Calculated properties

| Compound | Space group | System | Method | Remark | Result |
|---|---|---|---|---|---|
| 2H-WSe2 | P63/mmc | Rh on W's site | r2SCAN+rVV10 with HSE06 band edges | such peaks were too low in GaN | emission peak energy for radiative hole capture in charge state -1 0.70 eV |
| amorphous TiO₂ with 4.1 OH/nm² | - | bis(ethylcyclopentadienyl)ruthenium adsorbed on a full inhibitor layer of (dimethylamino)trimethylsilane (bound by SiMe3(NMe2) + H* → SiC3H9* + C2H7N; 3.4 per nm²), less one molecule per cell,, 1.46 nm² surface unit cell, gas-phase pressure of 10 Pa | transition-state theory on optB88-vdW//r2SCAN+rVV10 | not checked against measurements; one patch of a glass that a learned potential made; with estimated vibrations | log10 of the equilibrium fractional coverage by the intact molecule at 250 °C, ignoring reactions -3.5 |
| extra Ga atom in amorphous phosphosilicate with eight Si per P | - | total cell charge +3, mean over cells of the lowest-energy site | r²SCAN | this method missed its lab check; the glass is a bond-switching model | minimum interatomic distance to Ga 1.78 Å |
| aqueous equilibrium [FeF3(H2O)2]⁻ ⇌ [FeF3(OH)]²⁻ + H2O + H⁺ | - | - | ωB97M-V/C-PCM//B3LYP-D4 with no outer waters and a literature proton hydration energy | the same calculation in ωB97M-V/SMD missed its lab check | acid dissociation exponent at 25 °C 14.9 |
| reaction Ru(cymene)(chd)* + O* → Ru(cyclo[C(CH(CH2)(CH3))CHCHC(CH3)CHCH])(chd)* + OH* on Ru(10-15) precovered with 5.9 O per nm² | - | 1.69 nm² cell, chd: 1,3-cyclohexadiene, cymene: p-cymene | harmonic transition-state theory on RPBE//rev-vdW-DF2 | the layer rearranges into a higher form than its reference, and a lower one may exist; an adsorbed state may be short-lived; it may split as it lands; the search may have missed a lower arrangement of the layer; may be too fast, as any rise to the separated fragments isn't counted | log10(kf/s⁻¹) at 200 °C, per site at unit coverages -4.7; log10(kf/s⁻¹) at 300 °C, per site at unit coverages -1.8; log10(kf/s⁻¹) at 400 °C, per site at unit coverages 0.3 |
| (2×1)-reconstructed Si₀.₅Ge₀.₅(100) surface with each dimer atom terminated by one hydrogen atom | - | etch step H2O2(g) → H2O (near the surface, with no covalent bond to it) + O (on the site's neighbour Si and a further Ge), with the surface's Si-Ge parted (the first reaction of H2O2 near the Si-Si back bond of (*Ge)(*GeH)(*Si)SiH), at a site with one Si that starts bonded to Si at 2.36, Si at 2.36, Si at 2.39 and Ge at 2.41 Å, 1.22 nm² cell | HSE06-D3(BJ)//r2SCAN+rVV10 with a ωB97M-V cluster correction | not checked against measurements; one random arrangement of the alloy | binding energy of the reactant to the surface (negative if bound) -0.29 eV; energy change on forming the product from the separated reactants -4.26 eV |
| zinc-blende-type ZnO alloyed with Na and Ga at cation fractions of 25% and 25%, respectively | - | zero stress, one Zn₂₄Na₁₂Ga₁₂O₄₈ special quasirandom structure (SQS) | r2SCAN+rVV10 | - | volume per cation site 24.67 Å^3 |
| CuAl2 | I4/mcm | Cu vacancy | RPBE + transition-state theory with r2SCAN vibrations | the same calculation in r2SCAN missed its lab check on diffusion in compounds | base-10 logarithm of the c-axis defect diffusivity in cm²/s at 300 °C -7.7 |
| reaction Ni(acac)2* → Ni(acac)* + acac* on Al/Ni-terminated NiAl(110) precovered with 1.8 acac per nm² | - | 1.64 nm² cell, acac: acetylacetonate | RPBE//rev-vdW-DF2 | DFT didn't follow the whole path | energy of the activated complex relative to the reactant in the gas phase 1.79 eV |
| sapphire (aluminum oxide) | - | interstitial W atom, lowest-energy configuration for each charge state | HSE06 | the supercell may bias an open shell's anisotropy; not checked against measurements | ΔEf (q = +1, EF = E_VBM) at a hydrostatic volume change ΔV/V0 = -1.5% 486 meV; ΔEf (q = +1, EF = E_VBM) at a hydrostatic volume change ΔV/V0 = +1.5% -476 meV; ΔE_form (-2% biaxial strain, (001) plane, q = +1, EF at VBM) 1010 meV; ΔE_form (+2% biaxial strain, (001) plane, q = +1, EF at VBM) -790 meV; formation enthalpy change of the defect in charge state +1 with uniaxial loading along [100] to -1% strain, preferred orientation, Fermi energy at the valence-band edge 163 meV; formation enthalpy change of the defect in charge state +1 with uniaxial loading along [100] to +1% strain, preferred orientation, Fermi energy at the valence-band edge -164 meV |
| dissociation of adsorbed SiCl₃CH₃ into SiCl₂CH₃* and Cl* on Si-terminated TaSi₂(101̄2) | - | - | optB88-vdW//rev-vdW-DF2 | not checked against measurements | reaction energy relative to isolated adsorbed species, without coadsorbate interactions -0.70 eV |
| HZO | P2₁, No. 4 | interstitial Si atom, atomically ordered alloy | r²SCAN | the guest may have taken a host atom's site | shortest Si–Zr separation, defect charge -4 2.42 Å |